- AlGaN2 (P3m1), neutral native gallium interstitial (Ga_i), supercell of 36 atoms: DFT (PBE) largest atomic shift in the host crystal 1.119 Å
- MgS8Sc4Zn (F-43m), neutral native zinc interstitial (Zn_i), supercell of 28 atoms: DFT (PBEsol) largest atomic shift in the host crystal 2.181 Å
- W2MoSi6 (C222), neutral H interstitial, 36-atom cell: r2SCAN meta-GGA largest atomic shift in the host crystal 0.151 Å
- AlBN2 (R3m), neutral nitrogen vacancy (V_N) (next to 1 B), supercell of 28 atoms: DFT (PBE) largest atomic shift in the host crystal 0.252 Å
- Bi2GeTe4 (R-3m), neutral oxygen at an interstitial site (O_i), supercell of 28 atoms: rev-vdW-DF2 largest atomic shift in the host crystal 0.605 Å
- Cd3Hg3Se5Te (P3m1), neutral Se interstitial, 36-atom cell: DFT (PBEsol) largest atomic shift in the host crystal 1.009 Å
- Hf3Se5Te (P3m1), neutral Se interstitial, 36-atom cell: PBE+D3(BJ) largest atomic shift in the host crystal 2.309 Å
- HgMg2S2Se (P3m1), neutral copper at an interstitial site (Cu_i), supercell of 24 atoms: DFT (PBEsol) largest atomic shift in the host crystal 0.652 Å
- LaSiY (I4/mmm), neutral native silicon interstitial (Si_i), supercell of 30 atoms: DFT (PBEsol) largest atomic shift in the host crystal 1.714 Å
- PtPd3SiGe3 (Pm), neutral Ge interstitial, 32-atom cell: DFT (PBE) largest atomic shift in the host crystal 2.066 Å
- HNa2 (P-3m1), neutral native hydrogen interstitial (H_i), supercell of 27 atoms: r2SCAN meta-GGA largest atomic shift in the host crystal 0.083 Å
- Al3AsGa2Sb4 (Cm), neutral native aluminum interstitial (Al_i), supercell of 30 atoms: DFT (PBE) largest atomic shift in the host crystal 2.623 Å
- AlHf2ORbS5 (Cm), neutral native rubidium interstitial (Rb_i), supercell of 30 atoms: DFT (PBE) largest atomic shift in the host crystal 2.581 Å
- BN (Cmc21), neutral native boron interstitial (B_i), 32-atom supercell at +1.6% (11-20) epitaxial strain: DFT (PBEsol) largest atomic shift in the host crystal 0.725 Å
- rhombohedral BiFeO3 (R3c), neutral fluorine at an interstitial site (F_i), supercell of 30 atoms: DFT (PBE) largest atomic shift in the host crystal 0.540 Å
- ilmenite (FeO3Ti), neutral native iron interstitial (Fe_i), supercell of 40 atoms: DFT (PBEsol) largest atomic shift in the host crystal 0.402 Å
- BaI2 (P31m), neutral native barium interstitial (Ba_i), supercell of 27 atoms: DFT (PBE) largest atomic shift in the host crystal 1.487 Å
- S2Se2VW (P3m1), neutral oxygen at an interstitial site (O_i), supercell of 24 atoms: PBE+D3(BJ) largest atomic shift in the host crystal 0.461 Å
- GeSb2SnTe5 (Cm), neutral native tellurium interstitial (Te_i), supercell of 36 atoms: DFT (PBEsol) largest atomic shift in the host crystal 0.251 Å
- HfSi4TiZr2 (Pm), neutral native silicon interstitial (Si_i), supercell of 32 atoms: r2SCAN meta-GGA largest atomic shift in the host crystal 0.431 Å
- trigonal BaSi2 (P-3m1), neutral native barium interstitial (Ba_i), supercell of 54 atoms: r2SCAN meta-GGA largest atomic shift in the host crystal 0.932 Å
- Si4Ge3C (P-43m), neutral C interstitial, 32-atom cell: DFT (PBEsol) largest atomic shift in the host crystal 0.696 Å
- CTa (P63mc), neutral native tantalum interstitial (Ta_i), supercell of 32 atoms: DFT (PBEsol) largest atomic shift in the host crystal 0.605 Å
- Ti2CdPb (I4/mmm), neutral Cd interstitial, 32-atom cell: DFT (PBE) largest atomic shift in the host crystal 0.819 Å